First-principles data

Compound, Symmetry, Case, Theory, EA [eV]
dialuminum triselenide (Al2Se3), #44, "(110) surface, t_film = 14.5 Å", TASK, 3.2
Mg2SeTe, I-42d, "(110) surface, 17.5 Å film", DFT (r2SCAN), 3.1